First-principles data

compound; symmetry; case; method; surface energy [J/m2]
Ta7V6; No. 166; (10-11) face, 12.9 Å film; r²SCAN+rVV10; 3.11
Pt4Ta; No. 87; (110) face, 13.3 Å film; PET-MAD-S 1.6 (machine-learned potential); 2.27
Cd5S2Se3; Imm2; (100) surface, 8.5 Å film; r2SCAN; 0.38
BaSr2Au6; P6/mmm; (10-10) surface, 14.2 Å film; PET-OMat-S (machine-learned potential); 0.58